Computed values

When Nb_Hf-Fᵢ in monoclinic hafnia (charge -2, spin 1, about C1 symmetry, nucleus: Hf with 7 O at 2.03 to 2.35 Å and 1 F at 2.27 Å, 3.38 Å from the atom with the most spin) is calculated with PBEsol on HSE06 geometries (remark: hardly checked against measurements for such a metal; the isotropic part lacks core polarization), the ¹⁷⁷Hf Fermi contact hyperfine interaction is 5.86 MHz and the dipolar ¹⁷⁷Hf hyperfine coupling constant T (A∥ = a_iso + 2T) is -0.10 MHz.
When Feᵢ in wurtzite gallium(III) nitride (charge +1, 3 unpaired electrons) is calculated with HSE06, the iron–nitrogen distance for the 3 closest nitrogen neighbors is 2.10 Å, the harmonic iron–nitrogen stretch constant for the 3 closest nitrogen atoms is 6.5 eV/Å², the iron–gallium distance for the 3 closest gallium neighbors is 2.28 Å, the harmonic iron–gallium stretch constant for the 3 closest gallium atoms is 9.5 eV/Å², the Fe–N distance (4th to 6th nearest N atoms) is 2.49 Å and the Fe–N stretching force constant for the 4th to 6th nearest N atoms is 1.1 eV/Å².
We ran r²SCAN+rVV10//rev-vdW-DF2 on the reaction Ru(Me-amd)2(CO)2* → Ru(Me-amd)2(CO)* + CO* on Al/Ru-terminated RuAl(110) (Me-amd: N,N'-dimethylacetamidinate) (remark: the same calculation in rev-vdW-DF2 missed its lab check; the barrier may be too low, as DFT didn't follow the whole path; the slab's lower magnetic state isn't used) and found that its activation energy from the adsorbed reactant is 0.19 eV and its E_TS − E(gas-phase reactant) is -4.70 eV.
We ran PBEsol ΔSCF on HSE06 geometries on a Ga atom (bonded to 4 N at 1.83 to 1.94 Å; 1.8 Å from the defect's centre; 1.6 Å into the GaN from the interface at the N face (000-1) of GaN) at an N dangling bond (backed by three Ga) (charge -1; 1.0 Å into the GaN from the interface at the N face (000-1) of GaN) in a stack of SiO₂/GaN (polar faces) (remark: atoms' shifts narrowly missed their lab check; one small model of the interface) and found that its E_B(Ga 2p, with defect) − E_B(Ga 2p, same atom without defect) is -1.01 eV, its Ga 2p chemical shift due to initial-state effects, relative to the same atom in the defect-free system is -0.96 eV and its core-hole screening contribution to the Ga 2p shift with respect to the same atom in the absence of the defect is -0.05 eV.
We ran HSE06 on Ptᵢ in zincblende zinc telluride (remark: a lower state may be missing; this method missed its lab check on levels) and found that its luminescence band width at 300 K for capture of an electron by the defect with charge +1 is 0.22 eV.
We ran PBEsol on the band of the bend of OH bonded to Si (the lower in wavenumber of 2 such; one mode per cell) at the reacting site after the step Ge-O-H* + Hf(NMe2)4 → Ge-O-Hf(NMe2)3* + HNMe2 (earlier: GeCl4 binds at O-H and loses Cl as HCl, then H2O replaces the grafted group's Cl with OH, releasing HCl (three times)) on alpha-cristobalite SiO₂ (101) surface carrying 4.9 × 10¹⁴ single silanols/cm² (1.6 nm² cell) (remark: not checked against measurements; the product may have lower forms; rough, from few k-points) and found that its sum of the two in-plane components of the infrared intensity per cell is 72 km/mol.
We ran rev-vdW-DF2 on Al(N(CH3)2)(C2H5)2 adsorbed on Al-terminated D023-ZrAl3(110) (remark: some starts fell apart, so it may be short-lived) and found that its d(Al–N) in the adsorbate is 2.02 Å and its d(C–N) in the adsorbate is 1.48 Å.
We ran PBEsol at r²SCAN's lattice on Si_Ga-Zn_Ga in cubic gallium(III) phosphide (charge 0, Cs symmetry, local vibrational mode: the highest of 3, mainly a stretch of P-Si) and found that its ω_harm (64-site cell, 1 k-point) is 455 1/cm.
When S_O-Va_Ga in beta-gallium(III) oxide (on the Ga site with 4 O neighbours at a mean 1.84 Å and the O site with 3 Ga neighbours at a mean 1.91 Å, net spin 0 μB at charge -1 and 1 μB at charge -2, in a metastable form at charge -1) is calculated with r2SCAN (remark: the same atoms are lower as another defect; a lower electronic state was found; one charge is never the lowest (negative U); such energies were too low in their lab check), the vertical photoionisation energy for electron release from charge state -2 is 2.84 eV.
We ran LDA + Kubo-Greenwood on PBEsol geometries on random substitution of iridium by copper in Ir (iridium) (space group Fm-3m) (12.0 per 100 lattice sites, atoms at rest, averaged over directions) and found that its residual electrical resistivity is 39.3 uOhm cm and its concentration-normalised residual resistivity of the defects is 3.3 μΩ cm per % of sites.
We ran r²SCAN+rVV10//rev-vdW-DF2 on SiClF₂* dissociation to SiClF* + F* on the Ti₅Si₃(0001) surface exposing both Si and Ti (remark: the same calculation in rev-vdW-DF2 missed its lab check; run without spin, with rev-vdW-DF2's change with spin added; the program warned about an electronic state; no saddle was found on the path) and found that its barrier along the proposed path, relative to the adsorbed reactant is 0.63 eV.
We ran PBEsol ΔSCF on HSE06 geometries on a Hf atom (bonded to 5 O at 1.92 to 2.18 Å; 3.6 Å from the defect's centre; 1.2 Å into the monoclinic HfO2 from the interface) at an O vacancy (charge +2; 3.4 Å into the monoclinic HfO2 from the interface) in a stack of m-HfO₂(001) on a-SiO₂ (remark: atoms' shifts narrowly missed their lab check; one small model of the interface; atoms move off their sites; the defect has rebonded away from its first site; the frozen core made Hf's shifts 21% too large in test molecules) and found that its E_B(Hf 4f, with defect) − E_B(Hf 4f, same atom without defect) is 1.12 eV, its Hf 4f chemical shift due to initial-state effects, relative to the same atom in the defect-free system is 1.13 eV and its core-hole screening contribution to the Hf 4f shift with respect to the same atom in the absence of the defect is -0.01 eV.
When near-interface N_O in an a-SiO₂/a-InGaZnO₄ stack (2.5 Å into the amorphous InGaZnO4 from interface 1, at a site bonded to 1 Ga + 1 In + 1 Zn, Fermi level at the VBM of amorphous InGaZnO4, against N2 molecules and O2 molecules) is calculated with r2SCAN (remark: one site in one model; includes a wider rearrangement of the stack; not converged with the cell's size; not checked against measurements), the formation energy (q = +2) is 2.81 eV and the formation energy (q = +1) is 4.26 eV.
We ran PBEsol on non-polar orthorhombic (Pbcn) Hf0.5Zr0.5O2 with Y on 6.25% of the cation sites and W on 3.12% of the cation sites (stress-free, one quasi-random Zr15Hf14Y2WO64 cell) (remark: not checked against measurements) and found that its energy relative to the polar orthorhombic Pca2_1 phase is 79.0 meV per formula unit.
We ran optB88-vdW//rev-vdW-DF2 on the reaction Ni(CH2CHCH2)(Cp)* → Ni(CH2CHCH)(Cp)* + H* on Ni/Si-terminated NiSi(010) (axes b < a < c) (remark: the same calculation in rev-vdW-DF2 missed its lab check) and found that its activation energy from the adsorbed reactant is 0.86 eV and its E_TS − E(gas-phase reactant) is -1.71 eV.
When interstitial B in NbC (space group Fm-3m) (under 1 bar each of B2H6 and H2, if no compound forms) is calculated with r2SCAN (remark: not checked against measurements; the defect's cell may have distorted, which slightly raises its energy), the log10 of the equilibrium concentration of dissolved B in atoms per host atom at 100 °C is -37.6, the log10 of the equilibrium concentration of dissolved B in atoms per host atom at 400 °C is -18.4 and the log10 of the equilibrium concentration of dissolved B in atoms per host atom at 800 °C is -9.3.